a mean-field microkinetic model on rev-vdW-DF2 (worse than guessing on published processes) predicts that thermal ALD of CoSi2 on Co/Si-terminated CoSi2(110) from Co(CO)3(NO), then Si2H6 (doses: 10 Pa for 2 s then 100 Pa for 10 s, with 5 s purges) (remark: this model missed its lab check; the model has no sink for the precursor's carbon, so any that stays limits growth; saturation is unsure, as dense layers rebuild the surface; no growth of CoSi2, with solid Si3N4 favoured; that may be false, as this functional puts deposition too far uphill) has a net Co GPC at 200 °C of 0.00 atoms/nm², a net Si GPC at 200 °C of 0.00 atoms/nm², a net Co GPC at 300 °C of 0.00 atoms/nm² and a net Si GPC at 300 °C of 0.00 atoms/nm².